With ωB97X-D3(BJ), we obtain for gaseous AlCl2(dmae)⁺ (doublet, cation of: dichloro(2-dimethylaminoethoxo)aluminium) a shortest Al-Cl distance (center to ligand) of 2.053 Å, a longest Al-Cl distance (center to ligand) of 2.071 Å, a Al-O distance of 1.920 Å, a Al-N distance of 1.968 Å, a Cl-Al-Cl angle of 129 degrees and a smallest Cl-Al-N angle of 108 degrees. With PBE0-D3(BJ), we obtain for gaseous AlCl3(OH2) a shortest Al-Cl distance (centre to ligand) of 2.090 Å, a longest Al-Cl distance (centre to ligand) of 2.111 Å, a Al-O distance (centre to ligand) of 1.946 Å, an intrinsic atomic orbital charge on the central Al of 1.02 e and a Bader charge on the central Al of 2.45 e. With PBE0-D3(BJ), we obtain for gaseous AlCl3(thf) (thf: tetrahydrofuran) a shortest Al-Cl distance (centre to ligand) of 2.106 Å, a longest Al-Cl distance (centre to ligand) of 2.120 Å, a Al-O distance (centre to ligand) of 1.886 Å, an intrinsic atomic orbital charge on the central Al of 1.00 e and a Bader charge on the central Al of 2.46 e. Calculations on gaseous AlCl2Br⁺ (doublet, cation of: bromodichloroaluminium) with ωB97X-D3(BJ) yield a shortest Al-Cl distance (center to ligand) of 2.007 Å, a longest Al-Cl distance (center to ligand) of 2.082 Å, a Al-Br distance of 2.310 Å, a smallest Br-Al-Cl angle of 83 degrees, a largest Br-Al-Cl angle of 134 degrees and a Cl-Al-Cl angle of 144 degrees.